Calculated properties

bare Au(111) surface, surface Au atom (bonded to 9 Au, and to Mo of the adsorbate; level with the adsorbate-free surface's top heavy atom; one of 2 alike) beside the adsorbed product of the step MoO2Cl2 → MoO2Cl* + Cl*, θ = 0.86 nm⁻² by PBEsol ΔSCF on r2SCAN+rVV10 geometries (remark: its lab check passed, but had no case like this; the real surface's full reconstruction is left out; the product may have lower forms) → core-level Au 4f7/2 binding energy (from the Fermi level, calibrated to one measured line) 83.72 eV, core-level Au 4f7/2 binding-energy shift (relative to the substrate's own line) -0.23 eV